[optB88-vdW on rev-vdW-DF2 geometries] bare Cu(111), ordered monolayer of the carboxylic acid C12H25NO2 (R-COOH → RCOO* + ½ H2, R = 11-aminoundecyl), 3.64 molecules per nm², 1 per cell (remark: not checked against measurements; noisy by about 0.05 eV): WF of the uncoated surface = 5.08 eV